Simulation summary

Formula; System; Functional; Remark; Stable charge across the gap of Si0.75Ge0.25 [e]
V_O near the interface of SiO2 on Si0.75Ge0.25(001), Si0.75Ge0.25 lattice-matched in plane to Si; 0.7 Å from interface 2 in a-SiO2, coordinated by 2 Si; TASK; "one site in one model; shallow levels aren't counted"; 0.00
undercoordinated Si site (one dangling bond, back bonds to Ge, O and Si) with additional fluorine near the interface of HfO2/SiO2 on (001)-oriented Si0.75Ge0.25 pseudomorphically strained to Si; 0.6 Å below interface 1 on the Si0.75Ge0.25 side, top SiO2/Si0.75Ge0.25(001) interface; HISS; "one site in one model; shallow levels aren't counted; a lower structure may be missing"; 0.00